Computed values

| crystal | system | functional | remark | result |
|---|---|---|---|---|
| SO$_{2}$ bound to hydroxylated monoclinic HfO$_{2}$($\bar{1}$11), areal OH densities: terminal 2.3/nm², bridging 2.3/nm² | coverage 0.76 × 10¹⁴ cm⁻², molecular state | RPBE-D3//r2SCAN+rVV10 | not checked against measurements | E$_{ads}$ (negative for stable adsorption) -0.87 eV |
| NiCp2 adsorbed on amorphous SiO2 with 4.1 OH per nm² | coverage 0.69 per nm², intact | ωB97M-V//r2SCAN+rVV10 | the same calculation in r2SCAN+rVV10 missed its lab check; one small patch, and a learned potential made the glass; the surface is metastable, as it has a lower form | E$_{ads}$ (negative for stable adsorption) -0.89 eV |
| Sn(NMe2)4 adsorbed on bare anatase TiO2(101) | coverage 0.52 per nm², intact | r2SCAN+rVV10 | not checked against measurements | E$_{ads}$ (negative for stable adsorption) -2.50 eV |
| AlCl3 on β-Si3N4(0001) with 6.0 Cl and 6.0 NH per nm² | coverage 0.67 per nm², intact | rev-vdW-DF2//r2SCAN+rVV10 | not checked against measurements; counts from the monomer, though the vapour can be largely dimers | E$_{ads}$ (negative for stable adsorption) -0.42 eV |
| N2O adsorbed on Si(111), with one H on each top Si atom | coverage 0.87 per nm², intact | r2SCAN+rVV10 | not checked against measurements; at best metastable, as a reacted form is lower in r2SCAN+rVV10 | E$_{ads}$ (negative for stable adsorption) -0.14 eV |
| NH$_{3}$ on the hydroxylated (0001) face of alpha-phase Al$_{2}$O$_{3}$ bearing 15.3 bridging OH nm⁻² | coverage 0.73 × 10¹⁴ cm⁻², molecular state | RPA+rSE@PBEsol//r2SCAN+rVV10 | not checked against measurements | E$_{ads}$ (negative for stable adsorption) -0.50 eV |
| MoOI$_{2}$ on Si-precovered Mo(110) (14.3 Si/nm²) | supercell area of 1.12 nm² | rev-vdW-DF2 | this method missed its lab check on clean surfaces; the surface itself rearranges | adsorption energy (negative values indicate binding) -3.77 eV |
| HfCp2Cl2 adsorbed on bare TiN(100) | coverage 0.86 per nm², intact | rev-vdW-DF2 | the same calculation in r2SCAN+rVV10 missed its lab check; the program warned about an electronic state | E$_{ads}$ (negative for stable adsorption) -1.01 eV |